With rev-vdW-DF2//r2SCAN+rVV10, we obtain for H2S adsorbed on the clean anatase TiO2(001) surface (coverage 0.78 per nm², reacted: split into SH (on Ti) and H (on O), 1 S-H bond opened) (remark: not checked against measurements; the real surface's reconstruction is left out; other products may be lower) a reactive adsorption energy from the gas (negative if exothermic) of -1.46 eV.

Calculations on SiH3(NMe2) adsorbed on Si(100)-(2×1), with one F on each dimer atom (coverage 0.85 per nm², reacted: split into SiC2H8NF (with F from the surface, unbound) and H (on Si), 1 Si-H bond opened) with HSE06-D3//r2SCAN+rVV10 (remark: not checked against measurements; other products may be lower) yield a reactive adsorption energy from the gas (negative if exothermic) of -1.22 eV.

Calculations on HfI4(ads) on surface-fluorinated monoclinic-phase HfO2(-111) with 18.3 F per 100 Å² (coverage 0.76 per nm², reacted: split into HfI3 (on F) and I (on Hf), 1 Hf-I bond opened) with HSE06-D3//r2SCAN+rVV10 (remark: not checked against measurements; the surface is metastable, as it has a lower form; other products may be lower) yield a reactive adsorption energy from the gas (negative if exothermic) of -1.94 eV.

Calculations on the SiCl4/β-Ga2O3(010) adsorption system, bare surface (coverage 0.73 per nm², reacted: split into SiCl2 (on O) and 2 × Cl (on Ga), 2 Si-Cl bonds opened) with RPBE-D3//r2SCAN+rVV10 (remark: not checked against measurements; the surface is metastable, as it has a lower form; other products may be lower) yield a reactive adsorption energy from the gas (negative if exothermic) of -4.30 eV.

Calculations on EtSH adsorbed on bare θ-TaN(0001), ending in Ta (coverage 1.12 per nm², reacted: split into C2H5 (on Ta), S (on Ta) and H (on Ta), 1 S-C and 1 S-H bonds opened) with r2SCAN+rVV10 (remark: this method missed its lab check; the surface is metastable, as it has a lower form; other products may be lower) yield a reactive adsorption energy from the gas (negative if exothermic) of -6.80 eV.

Calculations on HF-adsorbed hydroxylated wurtzite ZnO(0001) slab with 5.6 bridging OH/nm² (coverage 0.92 per nm², reacted: split into F (on Zn) and H (on O), 1 F-H bond opened) with rev-vdW-DF2//r2SCAN+rVV10 (remark: not checked against measurements; the slab has an unscreened polarization field; other products may be lower) yield a reactive adsorption energy from the gas (negative if exothermic) of -1.58 eV.

With vdW-DF2, we obtain for SiH2(NMe2)2 adsorbed on bare Ir(111) (coverage 0.98 per nm², reacted: split into SiC4H12N2 (on Ir) and 2 × H (on Ir), 2 Si-H bonds opened) (remark: the same calculation in r2SCAN+rVV10 missed its lab check; other products may be lower) a reactive adsorption energy from the gas (negative if exothermic) of -2.13 eV.

With rev-vdW-DF2//r2SCAN+rVV10, we obtain for CF2 adsorbed on hydroxylated bixbyite Y2O3(111), with 3.1 bridging OH per nm² (coverage 0.52 per nm², reacted: split into CO (with O from the surface, on Y) and 2 × F (on Y), 2 C-F bonds opened) (remark: not checked against measurements; other products may be lower) a reactive adsorption energy from the gas (negative if exothermic) of -4.98 eV.

With HSE06-D3//r2SCAN+rVV10, we obtain for HF adsorbed on bare α-Al2O3(1-102) (coverage 0.82 per nm², reacted: split into F (on Al) and H (on O), 1 F-H bond opened) (remark: not checked against measurements) a reactive adsorption energy from the gas (negative if exothermic) of -2.10 eV.

With RPBE-D3//r2SCAN+rVV10, we obtain for CF2 on GaN(0001) with 75% of top Ga sites capped by OH and 25% by H2O (coverage 0.95 per nm², reacted: CHF2 (with H from the surface, on O)) (remark: not checked against measurements; the slab has an unscreened polarization field; the surface is metastable, as it has a lower form; other products may be lower) a reactive adsorption energy from the gas (negative if exothermic) of -2.60 eV.

With r2SCAN+rVV10, we obtain for EtSH adsorbed on bare amorphous InGaZnO4 (coverage 0.86 per nm², reacted: split into C2H5S (on Zn) and H (on O), 1 S-H bond opened) (remark: not checked against measurements; one small patch, and a learned potential made the glass; other products may be lower) a reactive adsorption energy from the gas (negative if exothermic) of -2.30 eV.

With rev-vdW-DF2//r2SCAN+rVV10, we obtain for SO2 adsorbed on OH-terminated amorphous SiO2 (4.1 OH nm⁻²) (coverage 0.69 per nm², reacted: 1 of its O on 1 Si, its S on 1 O, inserted into a surface bond, and in the surface 1 Si-O bond opened) (remark: the same calculation in r2SCAN+rVV10 missed its lab check; one small patch, and a learned potential made the glass; the surface is metastable, as it has a lower form; other products may be lower) a reactive adsorption energy from the gas (negative if exothermic) of -0.66 eV.

Calculations on 2,2,6,6-tetramethyl-3,5-heptanedione (enol) adsorbed on Mo(110), with half a layer of O in threefold hollows (2×1) (coverage 0.55 per nm², reacted: split into C11H19O2 (on Mo) and H (on O), 1 O-H bond opened) with vdW-DF2 (remark: not checked against measurements; other products may be lower) yield a reactive adsorption energy from the gas (negative if exothermic) of -1.39 eV.

Calculations on NH2 adsorbed on TiN(111), with a full layer of NH in the places of the next N (coverage 1.08 per nm², reacted: NH3 (with H from the surface, unbound)) with vdW-DF2 (remark: not checked against measurements; an idealized termination; other products may be lower) yield a reactive adsorption energy from the gas (negative if exothermic) of -2.29 eV.

Calculations on SiH4/Ru(0001), clean surface (coverage 0.99 per nm², reacted: split into SiH (on Ru) and 3 × H (on Ru), 3 Si-H bonds opened) with rev-vdW-DF2 (remark: the same calculation in r2SCAN+rVV10 missed its lab check) yield a reactive adsorption energy from the gas (negative if exothermic) of -3.37 eV.

With r2SCAN+rVV10, we obtain for bare RuAl(110) with adsorbed AlMe2Cl (coverage 1.00 per nm², reacted: split into AlC2H6 (on Ru) and Cl (on Al and Ru), 1 Al-Cl bond opened) (remark: this method missed its lab check; counts from the monomer, though the vapour can be largely dimers; other products may be lower) a reactive adsorption energy from the gas (negative if exothermic) of -2.48 eV.

With r2SCAN+rVV10, we obtain for adsorbed atomic oxygen on (0001)-oriented Co bearing a complete hydrogen adlayer in fcc hollows (coverage 1.19 per nm², reacted: OH (with H from the surface, on Co)) (remark: not checked against measurements; other products may be lower) a reactive adsorption energy from the gas (negative if exothermic) of -5.04 eV.

Calculations on ZnEt2 adsorbed on bare Si0.5Ge0.5(100), with buckled dimers (p(2×2)) (coverage 0.82 per nm², reacted: split into ZnC2H5 (on Ge) and C2H5 (on Si), 1 Zn-C bond opened) with ωB97M-V//r2SCAN+rVV10 (remark: the same calculation in r2SCAN+rVV10 missed its lab check; one random arrangement of the alloy; other products may be lower) yield a reactive adsorption energy from the gas (negative if exothermic) of -3.00 eV.

Calculations on SiMe3(NHSiMe3) adsorbed on bare monoclinic ZrO2(-111) (coverage 0.75 per nm², reacted: split into SiC3H9 (on O) and SiC3H10N (on Zr), 1 Si-N bond opened) with RPBE-D3//r2SCAN+rVV10 (remark: not checked against measurements; other products may be lower) yield a reactive adsorption energy from the gas (negative if exothermic) of -1.89 eV.

Calculations on GaBr3/Cu(111), clean surface (coverage 1.14 per nm², reacted: split into GaBr (on Cu) and 2 × Br (on Cu), 2 Br-Ga bonds opened) with vdW-DF2 (remark: the same calculation in r2SCAN+rVV10 missed its lab check; counts from the monomer, though the vapour can be largely dimers; other products may be lower) yield a reactive adsorption energy from the gas (negative if exothermic) of -1.62 eV.

With r2SCAN+rVV10, we obtain for SiF4 on the clean rutile SnO2(110) surface (coverage 0.78 per nm², reacted: split into SiF3 (on O and Sn) and F (on Sn), 1 Si-F bond opened) (remark: not checked against measurements; depends on the slab's thickness; other products may be lower) a reactive adsorption energy from the gas (negative if exothermic) of -2.25 eV.

Calculations on ZnEt2 adsorbed on bare GaAs(110) (coverage 0.74 per nm², reacted: split into ZnC2H5 (on As) and C2H5 (on Ga), 1 Zn-C bond opened) with rev-vdW-DF2//r2SCAN+rVV10 (remark: the same calculation in r2SCAN+rVV10 missed its lab check; other products may be lower) yield a reactive adsorption energy from the gas (negative if exothermic) of -1.30 eV.

With ωB97M-V//r2SCAN+rVV10, we obtain for RuCpEt(CO)2 adsorbed on amorphous Si3N4 with 4.3 NH2 and 4.3 NH per nm² (coverage 0.86 per nm², reacted: 1 of its C on 1 N, 1 of its O on 1 Si, inserted into a surface bond, and in the surface 1 Si-N bond opened) (remark: not checked against measurements; one small patch, and a learned potential made the glass; the surface is metastable, as it has a lower form; other products may be lower) a reactive adsorption energy from the gas (negative if exothermic) of -0.98 eV.

Calculations on HF on the clean rutile GeO2(110) surface (coverage 0.93 per nm², reacted: split into F (on Ge) and H (on O), 1 F-H bond opened) with HSE06-D3//r2SCAN+rVV10 (remark: not checked against measurements; depends on the slab's thickness) yield a reactive adsorption energy from the gas (negative if exothermic) of -1.81 eV.